Calculated properties

Calculations on Na2Li [Cmcm, no. 63] with PBEsol yield an average distance from Li to its 12 nearest neighbors of 3.499 Å.